Calculations on CaCo4In6 in I-42m with HISS yield a near-Fermi-level density of states (DOS, window half-width ≈ 0.4 eV) of 0.275 states/eV per atom, a spin polarisation of the electronic states near the Fermi level of -26.90 % and a largest single-site spin moment (m_max) of 1.800 μB.
With PBEsol, we obtain for a Cu atom occupying a Rh lattice site (next to 3 Cr and 9 Rh) in CrRh3 in P-6m2, #187 (1 out of 27) a near-Fermi-level density of states (DOS, window half-width ≈ 0.4 eV) of 1.116 states/eV per atom.
With HISS, we obtain for a neutral Ni-on-Rh antisite defect in TiRh2Ni in P4/mmm, #123 (supercell size: 32 atoms) a near-Fermi-level density of states (DOS, window half-width ≈ 0.4 eV) of 0.542 states/eV per atom.
With r²SCAN-L, we obtain for an In atom occupying an Al lattice site in ReAl12 in Im-3, #204 (x_In = 2.08%) a near-Fermi-level density of states (DOS, window half-width ≈ 0.4 eV) of 0.266 states/eV per atom.
Calculations on TiZrSeTe3 in P1, #1 with rVV10 yield a near-Fermi-level density of states (DOS, window half-width ≈ 0.4 eV) of 0.434 states/eV per atom.
With PBEsol, we obtain for a Mg atom occupying a Mn lattice site in MnNi6Sb in P-6m2, #187 (x_Mg = 25%) (remark: not the ground state) a near-Fermi-level density of states (DOS, window half-width ≈ 0.4 eV) of 1.114 states/eV per atom, a spin polarisation of the electronic states near the Fermi level of 5.42 %, a total spin magnetic moment of the cell of 13.78 μB and a largest single-site spin moment (m_max) of 3.347 μB.
Calculations on a neutral Mn-on-V antisite (next to 1 Cr, 4 Mn and 9 V) in V4CrMn in P4/mmm (24-atom cell) with LDA yield a near-Fermi-level density of states (DOS, window half-width ≈ 0.4 eV) of 0.844 states/eV per atom.
With HISS, we obtain for a neutral Cr-on-Ga antisite defect in CrGaAl2 in I4/mmm, #139 (supercell size: 32 atoms) a near-Fermi-level density of states (DOS, window half-width ≈ 0.4 eV) of 0.242 states/eV per atom, a spin polarisation of the electronic states near the Fermi level of 7.07 %, a total spin magnetic moment of the cell of 3.369 μB and a largest single-site spin moment (m_max) of 3.843 μB.